With r2SCAN+rVV10, we obtain for the potassium cerium dysprosium sulfide K3CeDy3S8 (R-3m) an electron density of states mass of 32 m_e, an effective density of conduction states at 300 K of 4.5e+21 per cm³, a distance to the next conduction band of 0.17 eV, a hole mass of 1.4 m_e, a hole density of states mass of 2.8 m_e and an effective density of valence states at 300 K of 1.2e+20 per cm³.
Calculations on C7H8BrNO (P-1) with r2SCAN+rVV10 yield an electron density of states mass of 2.9 m_e, an effective density of conduction states at 300 K of 1.3e+20 per cm³, a distance to the next conduction band of 0.05 eV, a hole mass of 19 m_e, a hole density of states mass of 11 m_e and an effective density of valence states at 300 K of 8.9e+20 per cm³.
With r2SCAN+rVV10, we obtain for C16H6Cl2N4 (P21/c) an electron density of states mass of 3.6 m_e, an effective density of conduction states at 300 K of 1.7e+20 per cm³, a distance to the next conduction band of 0.00 eV, a hole mass of 3.8 m_e, a hole density of states mass of 5.3 m_e and an effective density of valence states at 300 K of 3e+20 per cm³.
Calculations on C8H9NO9Zn (P-1) with r2SCAN+rVV10 yield an electron density of states mass of 10 m_e, an effective density of conduction states at 300 K of 8.2e+20 per cm³, a distance to the next conduction band of 0.02 eV, a hole mass of 12 m_e, a hole density of states mass of 13 m_e and an effective density of valence states at 300 K of 1.1e+21 per cm³.
With r²SCAN, we obtain for LiB(OH)4 (Pbca) an electron density of states mass of 0.57 m_e, an effective density of conduction states at 300 K of 1.1e+19 per cm³, a distance to the next conduction band of 1.30 eV, a hole mass of 12 m_e, a hole density of states mass of 11 m_e and an effective density of valence states at 300 K of 8.9e+20 per cm³.
Calculations on the cerium copper bromide CeCuBr6 (C2/m) with r2SCAN+rVV10 yield an electron density of states mass of 8.2 m_e, an effective density of conduction states at 300 K of 5.9e+20 per cm³, a distance to the next conduction band of its spin of 0.28 eV, a hole mass of 5.7 m_e, a hole density of states mass of 9.6 m_e and an effective density of valence states at 300 K of 7.4e+20 per cm³.
Calculations on the lithium thallium palladium oxide LiTlPdO4 (Imma) with r²SCAN yield an electron density of states mass of 0.72 m_e, an effective density of conduction states at 300 K of 1.5e+19 per cm³, a distance to the next conduction band of 0.50 eV, a hole mass of 1.5 m_e, a hole density of states mass of 1.6 m_e and an effective density of valence states at 300 K of 5.1e+19 per cm³.
With r²SCAN, we obtain for the magnesium cadmium sulfide Mg3CdS4 (P-43m) an electron density of states mass of 0.26 m_e, an effective density of conduction states at 300 K of 3.3e+18 per cm³, a distance to the next conduction band of 0.89 eV, a hole mass of 1.4 m_e, a hole density of states mass of 5.1 m_e and an effective density of valence states at 300 K of 2.9e+20 per cm³.
With r2SCAN+U, we obtain for the barium chromium oxide Ba2CrO4 (P21/c) an electron density of states mass of 0.88 m_e, an effective density of conduction states at 300 K of 2.1e+19 per cm³, a distance to the next conduction band of its spin of 0.18 eV, a distance to the conduction bottom of the other spin of 0.18 eV, a hole mass of 9.7 m_e and a hole density of states mass of 5.9 m_e.
Calculations on BaTiGe2O7 (C2) with r²SCAN yield an electron density of states mass of 13 m_e, an effective density of conduction states at 300 K of 1.2e+21 per cm³, a distance to the next conduction band of 0.31 eV, a hole mass of 2.4 m_e, a hole density of states mass of 3.4 m_e and an effective density of valence states at 300 K of 1.6e+20 per cm³.
Calculations on the calcium platinum oxide Ca2PtO4 (Pbca) with r²SCAN yield an electron density of states mass of 4.4 m_e, an effective density of conduction states at 300 K of 2.3e+20 per cm³, a distance to the next conduction band of 0.00 eV, a hole mass of 2.2 m_e, a hole density of states mass of 2.2 m_e and an effective density of valence states at 300 K of 8e+19 per cm³.
Calculations on the rubidium aluminum fluoride RbAlF4 (P4/mbm) with r²SCAN yield an electron density of states mass of 0.50 m_e, an effective density of conduction states at 300 K of 8.9e+18 per cm³, a distance to the next conduction band of 1.56 eV, a hole mass of 5.2 m_e, a hole density of states mass of 9.6 m_e and an effective density of valence states at 300 K of 7.5e+20 per cm³.
Calculations on KSr4(BO3)3 (Ama2) with r²SCAN yield an electron density of states mass of 0.51 m_e, an effective density of conduction states at 300 K of 9.2e+18 per cm³, a distance to the next conduction band of 0.92 eV, a hole mass of 9.4 m_e, a hole density of states mass of 8.3 m_e and an effective density of valence states at 300 K of 6e+20 per cm³.
Calculations on the potassium bismuth plutonium selenide K3Bi2PuSe6 (C2/m) with r2SCAN+rVV10 yield an electron density of states mass of 11 m_e, an effective density of conduction states at 300 K of 9.6e+20 per cm³, a distance to the next conduction band of its spin of 0.00 eV, a distance to the conduction bottom of the other spin of 0.44 eV, a hole density of states mass of 20 m_e and an effective density of valence states at 300 K of 2.2e+21 per cm³.
Calculations on AgCu6VMo5O24 (P1) with r²SCAN yield an electron density of states mass of 16 m_e, an effective density of conduction states at 300 K of 1.6e+21 per cm³, a distance to the next conduction band of its spin of 0.02 eV, a distance to the conduction bottom of the other spin of 0.01 eV, a hole mass of 39 m_e and a hole density of states mass of 12 m_e.
With r²SCAN, we obtain for the bismuth copper vanadium oxide Bi4Cu3V2O14 (P-1) an electron density of states mass of 10 m_e, an effective density of conduction states at 300 K of 8e+20 per cm³, a distance to the next conduction band of its spin of 0.00 eV, a hole mass of 12 m_e, a hole density of states mass of 10 m_e and an effective density of valence states at 300 K of 8.1e+20 per cm³.
With r2SCAN+U, we obtain for the molybdenum oxide Mo4O11 (Pc) an electron density of states mass of 3.0 m_e, an effective density of conduction states at 300 K of 1.3e+20 per cm³, a distance to the next conduction band of its spin of 0.00 eV, a hole mass of 1.6 m_e, a hole density of states mass of 3.7 m_e and an effective density of valence states at 300 K of 1.8e+20 per cm³.
With r²SCAN, we obtain for the potassium thallium zinc fluoride KTl2Zn2F7 (I4/mmm) an electron density of states mass of 3.2 m_e, an effective density of conduction states at 300 K of 1.4e+20 per cm³, a distance to the next conduction band of 0.00 eV, a hole mass of 2.0 m_e, a hole density of states mass of 4.9 m_e and an effective density of valence states at 300 K of 2.7e+20 per cm³.
With r²SCAN, we obtain for Mg4B6O13 (I-43m) an electron density of states mass of 0.62 m_e, an effective density of conduction states at 300 K of 1.2e+19 per cm³, a distance to the next conduction band of 3.51 eV, a hole mass of 6.3 m_e, a hole density of states mass of 19 m_e and an effective density of valence states at 300 K of 2.1e+21 per cm³.
With r2SCAN+rVV10, we obtain for the rubidium calcium bromide RbCa2Br5 (Immm) an electron density of states mass of 0.93 m_e, an effective density of conduction states at 300 K of 2.2e+19 per cm³, a distance to the next conduction band of 0.19 eV, a hole mass of 6.3 m_e, a hole density of states mass of 8.3 m_e and an effective density of valence states at 300 K of 6e+20 per cm³.
With r²SCAN, we obtain for the terbium erbium actinium oxide TbErAc2O6 (P21/c) an electron density of states mass of 0.36 m_e, an effective density of conduction states at 300 K of 5.4e+18 per cm³, a distance to the next conduction band of 0.27 eV, a hole mass of 3.3 m_e, a hole density of states mass of 7.0 m_e and an effective density of valence states at 300 K of 4.6e+20 per cm³.
Calculations on the barium niobium vanadium sulfide Ba2NbVS6 (C2/m) with r²SCAN yield an electron density of states mass of 1.5 m_e, an effective density of conduction states at 300 K of 4.5e+19 per cm³, a distance to the next conduction band of its spin of 0.25 eV, a hole mass of 1.7 m_e, a hole density of states mass of 1.5 m_e and an effective density of valence states at 300 K of 4.6e+19 per cm³.
With r2SCAN+rVV10, we obtain for the bismuth neptunium chloride BiNpCl6 (R-3) an electron density of states mass of 13 m_e, an effective density of conduction states at 300 K of 1.2e+21 per cm³, a distance to the next conduction band of its spin of 0.00 eV, a distance to the conduction bottom of the other spin of 0.29 eV, a hole mass of 9.4 m_e and a hole density of states mass of 3.6 m_e.
Calculations on Rb2PbGeI6 (Fm-3m) with r2SCAN+rVV10 yield an electron density of states mass of 0.71 m_e, an effective density of conduction states at 300 K of 1.5e+19 per cm³, a distance to the next conduction band of 0.00 eV, a hole mass of 0.099 m_e, a hole density of states mass of 0.090 m_e and an effective density of valence states at 300 K of 6.8e+17 per cm³.
Calculations on KAmO2(CO3) (P63/mmc) with r²SCAN yield an electron density of states mass of 19 m_e, an effective density of conduction states at 300 K of 2.1e+21 per cm³, a distance to the next conduction band of its spin of 0.01 eV, a hole mass of 1.8 m_e, a hole density of states mass of 3.0 m_e and an effective density of valence states at 300 K of 1.3e+20 per cm³.
Calculations on CuAsTeSe (R3m) with r2SCAN+rVV10 yield an electron density of states mass of 1.8 m_e, an effective density of conduction states at 300 K of 6.3e+19 per cm³, a distance to the next conduction band of 0.97 eV, a hole mass of 0.40 m_e, a hole density of states mass of 1.5 m_e and an effective density of valence states at 300 K of 4.5e+19 per cm³.
Calculations on the barium erbium chloride Ba2ErCl7 (P21/c) with r2SCAN+rVV10 yield an electron density of states mass of 6.5 m_e, an effective density of conduction states at 300 K of 4.2e+20 per cm³, a distance to the next conduction band of 0.00 eV, a hole mass of 16 m_e, a hole density of states mass of 11 m_e and an effective density of valence states at 300 K of 9.8e+20 per cm³.
With r2SCAN+rVV10, we obtain for the cesium lanthanum promethium sulfide Cs3LaPm2S6 (C2/m) an electron density of states mass of 1.2 m_e, an effective density of conduction states at 300 K of 3.5e+19 per cm³, a distance to the next conduction band of 0.46 eV, a hole mass of 1.3 m_e, a hole density of states mass of 2.3 m_e and an effective density of valence states at 300 K of 9e+19 per cm³.
Calculations on Cs3Rb3Te2Se4 (P-62m) with r2SCAN+rVV10 yield an electron density of states mass of 2.2 m_e, an effective density of conduction states at 300 K of 8.1e+19 per cm³, a distance to the next conduction band of 0.22 eV, a hole mass of 2.3 m_e, a hole density of states mass of 6.6 m_e and an effective density of valence states at 300 K of 4.3e+20 per cm³.
With r2SCAN+rVV10, we obtain for SrAl2Te4 (I422) an electron density of states mass of 0.30 m_e, an effective density of conduction states at 300 K of 4.1e+18 per cm³, a distance to the next conduction band of 1.49 eV, a hole mass of 0.58 m_e, a hole density of states mass of 1.3 m_e and an effective density of valence states at 300 K of 3.6e+19 per cm³.
With r²SCAN, we obtain for Na2Ga2GeS6 (Fdd2) an electron density of states mass of 1.1 m_e, an effective density of conduction states at 300 K of 2.7e+19 per cm³, a distance to the next conduction band of 0.20 eV, a hole mass of 2.0 m_e, a hole density of states mass of 1.8 m_e and an effective density of valence states at 300 K of 5.9e+19 per cm³.
Calculations on C4H6ON2S2 (P-1) with r2SCAN+rVV10 yield an electron density of states mass of 3.1 m_e, an effective density of conduction states at 300 K of 1.4e+20 per cm³, a distance to the next conduction band of 0.18 eV, a hole mass of 3.5 m_e, a hole density of states mass of 4.6 m_e and an effective density of valence states at 300 K of 2.5e+20 per cm³.